crystal  symmetry  case  method  remark  result
the aqueous cleavage of the Si-C bond of SiF3-CH3 (a cluster model of a low-k organosilicate) by F⁻ with NH4⁺  -  3 further explicit waters, etchant at 1 mol/L, its parts already together, associative path  LC-ωPBE-D3(BJ)/SMD//B3LYP-D4  this method missed its lab check  ΔG‡ at 25 °C (maximum rise in G from the reactants or any prior minimum) 126.1 kJ/mol; common logarithm of the transition-state theory (TST) rate per bond per second with 1 molar pre-associated etchant at 25 °C -9.3
Si0.5Ge0.5(100)-(2×1), with one F on each dimer atom  -  etch step (*Si)2(*SiF)GeF + HF(g) → (*Si)2GeF2 + *SiHF (HF breaking the Ge-Si dimer bond), at a site where one Ge atom starts bonded to F at 1.74, Si at 2.40, Si at 2.41, Si at 2.46 Å, 1.22 nm² cell  rev-vdW-DF2//r2SCAN+rVV10  not checked against measurements; one random arrangement of the alloy  initial-state adsorption energy E_ads (negative values indicate binding) -0.35 eV; ΔE from the separated reactants to the product -0.68 eV
gas-phase reaction WCl5(NCO) → WCl5 + NCO  -  -  a collision-limit estimate on ωB97M(2)//PBE0-D3(BJ)  not checked against measurements; spin-orbit coupling is treated only roughly  common logarithm of an upper bound on the high-pressure-limit rate constant in s⁻¹ at 200 °C -8.7; common logarithm of an upper bound on the high-pressure-limit rate constant in s⁻¹ at 300 °C -3.9; common logarithm of an upper bound on the high-pressure-limit rate constant in s⁻¹ at 400 °C -0.5
amorphous In-Ga-Zn oxide (In:Ga:Zn = 4:1:1)  -  O atom (bonded to 3 In and 1 Ga; 3.11 Å from the defect) at interstitial H (charge -1; as H on metal; nearest metals In at 1.9 Å, In at 2.2 Å, In at 2.5 Å, In at 2.6 Å and Zn at 3.2 Å)  HSE06 on r2SCAN geometries  such values missed their lab check; a learned potential made the glass; usually not the lowest form at this charge; includes a lasting rearrangement of the glass  C_Q(¹⁷O) -3.09 MHz
gaseous In(OMe)3⁺  -  doublet, cation of: trimethoxoindium  ωB97X-D3(BJ)  -  In partial atomic charge (Hirshfeld) 0.96 e; lowest net charge (Hirshfeld) on an individual methoxido ligand -0.13 e; maximum Hirshfeld charge among the OMe ligands 0.30 e; Hirshfeld spin on In 0.02; lowest net spin population on one methoxy moiety from Hirshfeld partitioning 0.00; maximum Hirshfeld α − β electron population of a single OMe ligand 0.98
Si(111) bearing one H per top Si atom, following adsorption of 6.9 H per nm²  -  removal of one surface atom as SiH4(g), 1.15 nm² cell  r2SCAN+rVV10  not checked against measurements; a rebuilt layer, which a real surface needn't reach; an upper bound  lowest removal energy found among the sites, with any ligands supplied by the surface 1.34 eV
amorphous oxide with a metal composition of In:Ga:Zn = 3:1:2  -  Ga atom (bonded to 4 O; 3.25 Å from the defect) at an O vacancy (charge 0; the missing O was bonded to 1 In, 1 Ga and 2 Zn; nearest metals Ga at 1.7 Å, Zn at 1.8 Å, Zn at 1.9 Å, In at 2.6 Å and Ga at 3.3 Å)  HSE06 on r2SCAN geometries  such values missed their lab check; a learned potential made the glass  quadrupole interaction constant C_Q of the ⁷¹Ga nucleus -11.6 MHz
gaseous Hf(tBu)Cl3  -  name: (tert-butyl)trichlorohafnium  ωB97M-V//ωB97X-D3(BJ)  -  C 2p character of the vertically ionized orbital 54 %; H 1s character of the vertically ionized orbital 17 %; Hf 5d character of the vertically ionized orbital 17 %; RMS radius of the orbital vacated by vertical ionization 1.8 Å
a 3-atom Cu cluster on bare monoclinic HfO2(-111)  -  lowest heaped or upright form  r2SCAN+rVV10  the heaped form may be barely stable, or a saddle  min. d(Cu–Cu), intracluster 2.29 Å; d_min to surface O 1.95 Å; qB(cluster) 0.13 e; net spin magnetisation of the cluster by Hirshfeld partitioning 0.6 Bohr magnetons; binding energy of the cluster to the surface, relative to the free cluster in the same frozen geometry (positive if bound) 3.10 eV
H₂O on the bare ruthenium (101̄0) surface  -  coverage 1.09 per nm², intact  RPBE  -  shortest O-Ru bond length between adsorbate and surface 2.37 Å
oxygen vacancy near the a-HfO₂/a-In₂O₃ interface  -  0.0 Å into the amorphous HfO2 from interface 1, total charge +1, reaction: H in the O vacancy → the vacancy + H on a nearby anion  DFT (r2SCAN)  one path at one site in one model; may include a change elsewhere in the stack; more than one step, with one saddle converged; only H's modes are counted; not checked against measurements  zero-point energy correction to the forward activation energy, with hydrogen -0.038 eV; zero-point energy correction to the forward activation energy, with deuterium -0.027 eV; ΔZPE‡_rev (H) -0.178 eV; zero-point vibrational energy correction to the reverse activation barrier, deuterium isotope -0.126 eV; ZPE correction to the reaction energy (H) 0.140 eV; ΔZPE of reaction for D 0.099 eV
Mo  Im-3m  solute Ag on the (110) surface, unreconstructed, with the step along [1-11], on the vicinal (5 4 -1) surface with terraces 11.5 Å wide, one Ag per 8.1 Å of step, with Ag as an adatom on the terrace  DFT (PBEsol)  -  vertical distance above the unrelaxed terrace plane 2.07 Å; closest Ag-Mo contact 2.71 Å
amorphous InGaZnO4 of low density (4.75 g/cm³)  -  Ga atom (bonded to 4 O; 2.68 Å from the defect) at an O vacancy (charge +2; the missing O was bonded to 2 In and 1 Ga; nearest metals In at 2.1 Å, In at 2.3 Å, Ga at 2.7 Å, Ga at 3.3 Å and Ga at 3.9 Å)  HSE06 on r2SCAN geometries  such values missed their lab check; a learned potential made the glass  quadrupole interaction constant C_Q of the ⁷¹Ga nucleus 14.5 MHz
one Pt atom on free-standing monolayer 1T-HfS2 with one S vacancy in the upper face  -  -  HSE06+rVV10 on r2SCAN+rVV10 geometries  the same calculation in r2SCAN+rVV10 missed its lab check  Eb at the lowest-energy site, relative to the free atom (positive = bound) 7.33 eV; energy of the transition state for crossing the sheet, with the free atom as zero -4.36 eV; relative energy of the deepest site (zero: adatom on pristine sheet) -2.84 eV; saddle-point energy for permeation through the sheet, relative to an adatom on the pristine sheet 0.13 eV
Nd-substituted m-phase HfO₂ (P21/c) with a Nd cation fraction of 18.8% and a compensating O-vacancy fraction of 4.69%  -  stress-free, one quasi-random Hf26Nd6O61 cell  r2SCAN+rVV10  not checked against measurements  shortest pseudocubic lattice parameter 5.186 Å; bpc (apc ≤ bpc ≤ cpc) 5.241 Å; longest pseudocubic lattice parameter 5.321 Å
reaction TiI4* + Si* → TiI3* + SiI* on Si-terminated C54-TiSi2(111)  -  -  harmonic transition-state theory on rev-vdW-DF2  this method missed its lab check on barriers  base-10 logarithm of the per-site reverse rate constant in s⁻¹ at 300 °C and unit coverages 6.5